Calculated properties

ZrN/HfO2 (2.3 nm)/SiO2 (0.7 nm) stack with 2 Al and 1 Zr in the cap plane, 3 vacancies in the oxygen plane, 4 vacancies in the contact plane and 2 O in the second plane
functional: drift-diffusion with the PBEsol barrier (HSE06 oxide band edges)
transistor threshold voltage VTH: 0.496 V
channel charge per unit area: 2.62 10¹²/cm²

TiN/HfO2 (2.1 nm)/SiO2 (0.5 nm) gate stack with 1 N in the oxygen plane, 4 Hf in the contact plane and 2 vacancies in the second plane
functional: VASP (PBE)
transistor threshold voltage VTH: -0.219 V
log₁₀ of the gate dielectric leakage: -1.80 A/cm²
channel charge per unit area: 17.0 10¹²/cm²
effective work function (EWF): 3.98 eV

MoC/HfO2 (2.8 nm)/SiO2 (0.4 nm) with 1 N in the oxygen plane and 2 Pt in the contact plane
functional: our DFT code (LDA)
transistor threshold voltage VTH: 0.404 V
log₁₀ of the gate dielectric leakage: -7.30 A/cm²
channel charge per unit area: 4.70 10¹²/cm²
effective work function (EWF): 4.61 eV
interfacial separation energy: 3.76 J m-2

WC/HfO2 (2.2 nm)/SiO2 (0.7 nm) with 3 C in the oxygen plane
functional: our DFT code (r2SCAN)
transistor threshold voltage VTH: 0.244 V
log₁₀ of the gate dielectric leakage: -5.45 A/cm²
effective work function (EWF): 4.45 eV

TiC/HfO2 (2 nm)/SiO2 (0.7 nm) stack with 3 N in the O plane, 4 Al in the contact plane and 2 B in the second plane
functional: VASP (PBE)
transistor threshold voltage VTH: 0.170 V
log₁₀ of the gate dielectric leakage: -4.20 A/cm²
channel charge per unit area: 7.90 10¹²/cm²
effective work function (EWF): 4.38 eV

TaC/HfO2 (2.6 nm)/SiO2 (0.4 nm) with 2 N in the oxygen plane
functional: our DFT code (r2SCAN)
transistor threshold voltage VTH: 0.00467 V
log₁₀ of the gate dielectric leakage: -4.36 A/cm²
effective work function (EWF): 4.21 eV

HfN/HfO2 (2.1 nm)/SiO2 (0.5 nm) with 2 Nb in the cap plane and 3 C in the oxygen plane
functional: our DFT code (LDA)
transistor threshold voltage VTH: 0.531 V
log₁₀ of the gate dielectric leakage: -5.33 A/cm²
channel charge per unit area: 2.74 10¹²/cm²
effective work function (EWF): 4.73 eV
interfacial separation energy: 9.21 J m-2

NbN on 2.5 nm HfO2 and 0.4 nm SiO2, oxygen plane with 3 N, contact plane with 4 Re
functional: VASP (PBE)
transistor threshold voltage VTH: 0.162 V
log₁₀ of the gate dielectric leakage: -4.65 A/cm²
channel charge per unit area: 9.66 10¹²/cm²
effective work function (EWF): 4.36 eV